Computed values

zinc blende SiGe (F-43m), pair made of a vacant silicon site and a vacant germanium site (Va_Si–Va_Ge), an ordered alloy, charge -2, spin 1, about Cs symmetry, nucleus: Ge with 3 Si at 2.41 to 2.44 Å, 3.41 Å from the atom with the most spin; PBEsol on HSE06 geometries (remark: not a gapped ground state in this method; the isotropic part lacks core polarization); ⁷³Ge Fermi contact hyperfine interaction -80.4 MHz; ⁷³Ge axial hyperfine parameter b (defined by A∥ = a + 2b) -3.40 MHz